First-principles data

According to PBE0-D3(BJ)/SMD//B3LYP-D4, the aqueous cleavage of the B-O bond of B(OH)2-OSi(OH)3 (a cluster model of borosilicate glass) by water (helped by F⁻) (3 further explicit waters, etchant at 1 mol/L, associative path) (remark: this method missed its lab check; the change with temperature is unreliable) has a log10 of the Eyring rate constant per bond (s⁻¹) at 80 °C and 1 M etchant of 4.9.
According to LC-ωPBE-D3(BJ)/SMD//B3LYP-D4, the reaction of H<sub>2</sub>SO<sub>4</sub> with Zr(OH)<sub>3</sub>–OZr(OH)<sub>3</sub> (model compound for ZrO<sub>2</sub>) that cleaves the Zr–O linkage in aqueous solution (3 further explicit waters, etchant at 1 mol/L, its parts already together, a path on which the metal first binds the new group) (remark: this method missed its lab check; the change with temperature is unreliable; the metal has fewer neighbors than in many solids, so may react far more easily than its film; the metal may hold too few waters; ωB97M-V's barriers on metals are below measured ones; forms with a further bridge, which can be much lower, were left out) has a per-bond log10 TST rate (rate in s⁻¹) for 1 M preassociated etchant at T = 80 °C of 5.6 and a per-bond log10 TST rate (rate in s⁻¹) for 1 M preassociated etchant at T = 160 °C of 7.0.
At the r²SCAN-D4/SMD//B3LYP-D4 level, Sn–O bond cleavage by H<sub>3</sub>PO<sub>4</sub> in the tin silicate cluster model Sn(OH)<sub>3</sub>-OSi(OH)<sub>3</sub> in aqueous solution (3 further explicit waters, etchant at 1 mol/L, a path on which the metal first binds the new group) (remark: this method missed its lab check; the change with temperature is unreliable; the vibrations don't confirm a saddle; the metal has fewer neighbors than in many solids, so may react far more easily than its film; the metal may hold too few waters; ωB97M-V's barriers on metals are below measured ones; forms with a further bridge, which can be much lower, were left out) shows a log10 of the Eyring rate constant per bond (s⁻¹) at 80 °C and 1 M etchant of 5.0 and a log10 of the Eyring rate constant per bond (s⁻¹) at 160 °C and 1 M etchant of 6.6.
At the DLPNO-CCSD(T)/CBS//B3LYP-D4 plus ωB97M-V/SMD solvation level, the aqueous-phase reaction of F⁻ with Si(GeH<sub>3</sub>)(OH)<sub>2</sub>-H (SiGe cluster model) that breaks the Si-H bond (3 further explicit waters, etchant at 1 mol/L, associative path) (remark: this method missed its lab check; the change with temperature is unreliable) shows a log10 of the Eyring rate constant per bond (s⁻¹) at 80 °C and 1 M etchant of -0.7.
According to LC-ωPBE-D3(BJ)/SMD//B3LYP-D4, the aqueous cleavage of the Si-O bond of Si(OH)3-OSi(OH)3 (a cluster model of SiO2) by water (helped by acetic acid) (3 further explicit waters, etchant at 1 mol/L, associative path) (remark: this method missed its lab check; the change with temperature is unreliable) has a log10 of the Eyring rate constant per bond (s⁻¹) at 80 °C and 1 M etchant of -1.2.
At the DLPNO-CCSD(T)/CBS//B3LYP-D4 plus ωB97M-V/SMD solvation level, the neutral aqueous hydrolysis of GeH<sub>3</sub>-H at the Ge–H bond (3 further explicit waters, in pure water, direct path with no adduct) (remark: this method missed its lab check; the change with temperature is unreliable; ωB97M-V's barriers for Ge and SiGe are far above those from measured etch rates) shows a per-bond log10 TST rate (rate in s⁻¹) in water alone at T = 80 °C of -19.1 and a per-bond log10 TST rate (rate in s⁻¹) in water alone at T = 160 °C of -14.5.
At the LC-ωPBE-D3(BJ)/SMD//B3LYP-D4 level, rupture of the silicon–oxygen bond of the low-k organosilicate model compound Si(CH<sub>3</sub>)<sub>3</sub>-OSiH<sub>3</sub> by the combined action of HF and H<sub>3</sub>O⁺ in an aqueous medium (3 further explicit waters, etchant at 1 mol/L, its parts already together, direct path with no adduct) (remark: this method missed its lab check; the change with temperature is unreliable) shows a per-bond log10 TST rate (rate in s⁻¹) for 1 M preassociated etchant at T = 80 °C of -1.0.
At the PBE0-D3(BJ)/SMD//B3LYP-D4 level, the reaction of NH<sub>3</sub> with Ga(OH)<sub>2</sub>(H<sub>2</sub>O)–NHGa(OH)<sub>2</sub>(H<sub>2</sub>O) (model compound for GaN) that cleaves the Ga–N linkage in aqueous solution (3 further explicit waters, etchant at 1 mol/L, a path on which the metal first binds the new group) (remark: this method missed its lab check; the change with temperature is unreliable; the metal has fewer neighbors than in many solids, so may react far more easily than its film; the metal may hold too few waters; ωB97M-V's barriers on metals are below measured ones; forms with a further bridge, which can be much lower, were left out) shows a log10 of the Eyring rate constant per bond (s⁻¹) at 80 °C and 1 M etchant of 3.5.
At the r²SCAN-D4/SMD//B3LYP-D4 level, the reaction in which peracetic acid oxidizes the Si–Ge bond of the SiGe model cluster SiH(GeH<sub>3</sub>)(SiH<sub>3</sub>)–GeH<sub>3</sub> in water (3 further explicit waters, etchant at 1 mol/L, one-step oxidation) (remark: this method missed its lab check; the change with temperature is unreliable; ωB97M-V's barriers for Ge and SiGe are far above those from measured etch rates) shows a log10 of the Eyring rate constant per bond (s⁻¹) at 80 °C and 1 M etchant of -0.3.
At the PBE0-D3(BJ)/SMD//B3LYP-D4 level, the neutral aqueous hydrolysis of Ge(OH)<sub>3</sub>-H at the Ge–H bond (3 further explicit waters, in pure water, associative path) (remark: this method missed its lab check; the change with temperature is unreliable; ωB97M-V's barriers for Ge and SiGe are far above those from measured etch rates) shows a per-bond log10 TST rate (rate in s⁻¹) in water alone at T = 80 °C of -8.3 and a per-bond log10 TST rate (rate in s⁻¹) in water alone at T = 160 °C of -5.9.
According to ωB97M-V/C-PCM//B3LYP-D4, the aqueous cleavage of the Si-O bond of Si(OSiH3)(OH)2-OSiH3 (a cluster model of SiO2) by NH2O⁻ (3 further explicit waters, etchant at 1 mol/L, associative path) (remark: this method missed its lab check; the change with temperature is unreliable) has a log10 of the Eyring rate constant per bond (s⁻¹) at 80 °C and 1 M etchant of 4.0.
At the ωB97M-V/C-PCM//B3LYP-D4 level, the aqueous cleavage of the Si-H bond of Si(OSiH3)3-H (a cluster model of silicon's native oxide) by F⁻ with NH4⁺ (3 further explicit waters, etchant at 1 mol/L, its parts already together, associative path) (remark: this method missed its lab check; the change with temperature is unreliable; B3LYP-D4 and ωB97M-V disagree, so the saddle may be misplaced) shows a per-bond log10 TST rate (rate in s⁻¹) for 1 M preassociated etchant at T = 80 °C of -0.6.
At the ωB97M-V/C-PCM//B3LYP-D4 level, the aqueous cleavage of the Si-H bond of SiH(SiH3)2-H (a cluster model of silicon) by OH⁻ (4 further explicit waters, etchant at 1 mol/L, associative path) (remark: this method missed its lab check; the change with temperature is unreliable) shows a log10 of the Eyring rate constant per bond (s⁻¹) at 80 °C and 1 M etchant of 1.2.
According to ωB97M-V/C-PCM//B3LYP-D4, the aqueous cleavage of the Si-Si bond of SiH2-Si on an edge of a ten-atom cage cut from silicon and capped with H, as on a (100) face (a cluster model of silicon) by F⁻ (3 further explicit waters, etchant at 1 mol/L, direct path with no adduct) (remark: this method missed its lab check; the change with temperature is unreliable) has a log10 of the Eyring rate constant per bond (s⁻¹) at 80 °C and 1 M etchant of -2.0.
At the DLPNO-CCSD(T)/CBS//B3LYP-D4 plus ωB97M-V/SMD solvation level, Si–N bond scission by HF in water for the SiH(NH<sub>2</sub>)<sub>2</sub>–NHSiH<sub>3</sub> cluster model of H-rich SiN_x or polysilazane (3 further explicit waters, etchant at 1 mol/L, associative path) (remark: this method missed its lab check; the change with temperature is unreliable; probably overstates the barrier, as another protonated group would leave first; ωB97M-V's Si-N barriers are far below those from measured etch rates) shows a log10 of the Eyring rate constant per bond (s⁻¹) at 80 °C and 1 M etchant of 2.9.
According to LC-ωPBE-D3(BJ)/SMD//B3LYP-D4, the aqueous oxidation of the Si-Si bond of Si(OSiH3)2(SiH3)-SiH3 (a cluster model of silicon under its native oxide) by HO2⁻ (3 further explicit waters, etchant at 1 mol/L, multistep oxidation) (remark: this method missed its lab check; the change with temperature is unreliable; rough, as its top isn't a saddle) has a log10 of the Eyring rate constant per bond (s⁻¹) at 80 °C and 1 M etchant of 6.1.